{"compound": "Ba2Pd6Si", "space_group": "R-3m", "method": "r2SCAN meta-GGA", "calculated bandgap [eV]": 0.00}
{"compound": "K2Sn3O7", "space_group": "P-1", "method": "r²SCAN+rVV10", "calculated bandgap [eV]": 2.94}
{"compound": "KLi2AgP2O7", "space_group": "C222_1", "method": "DD-r²SCANH with spin-orbit coupling", "calculated bandgap [eV]": 7.38}
{"compound": "La6IrO12", "space_group": "R-3", "method": "r2SCAN meta-GGA", "calculated bandgap [eV]": 1.16}
{"compound": "Zn2Fe7O12", "space_group": "I4_1/amd", "method": "r²SCAN+U", "calculated bandgap [eV]": 0.26}
{"compound": "LiFe7Co16Sn7P", "space_group": "I4mm", "method": "r2SCAN meta-GGA", "calculated bandgap [eV]": 0.00}
{"compound": "CsNbO3", "space_group": "Pbcm", "method": "r2SCAN meta-GGA", "calculated bandgap [eV]": 4.54}
{"compound": "NaNbN2", "space_group": "R-3m", "method": "HSE06 hybrid DFT", "calculated bandgap [eV]": 1.97}
{"compound": "Hf2O2SeS", "space_group": "P4mm", "method": "r²SCAN+rVV10", "calculated bandgap [eV]": 1.38}
{"compound": "B3 AlP", "method": "GW (G₀W₀@r²SCAN)", "calculated bandgap [eV]": 2.65, "observed": "band gap = 2.5 eV (sphalerite, 298 K)"}
{"compound": "BaSi2O2N2", "space_group": "Pbcn", "method": "HSE06 hybrid DFT", "calculated bandgap [eV]": 4.44, "observed": "BaSi2O2N2 (phase not stated): band gap = 6.6 eV"}
{"compound": "NbSeF9", "space_group": "R3", "method": "HSE06 hybrid DFT", "calculated bandgap [eV]": 7.05}
{"compound": "CdIn4Sb4S", "space_group": "R3m", "method": "HSE06 hybrid DFT", "calculated bandgap [eV]": 0.29}
{"compound": "Sr4Bi2S7", "space_group": "R-3m", "method": "HSE06+D3", "calculated bandgap [eV]": 1.68}
{"compound": "ScPt2", "space_group": "I41/amd", "method": "r2SCAN meta-GGA", "calculated bandgap [eV]": 0.00, "observed": "ScPt2 (Laves, Fd-3m): band gap = 0 eV (a metal, no gap)"}
{"compound": "orthorhombic CaHfO3", "space_group": "Pnma", "method": "PBE0", "calculated bandgap [eV]": 6.91}